orthorhombic InCa3N3 (Cmcm), neutral calcium vacancy (site 2 of 2), 28-atom cell; AM05 (remark: doubtful: the moment doesn't fit the electron count, so bands are partly filled on this k-mesh); net spin magnetization integrated over the cell: 1.568 μ_B; largest on-site spin moment: 0.289 μ_B
RbAlPH (P63mc), Sn substituting for P, 1 in 18; r²SCAN; substitution energy: 2.65 eV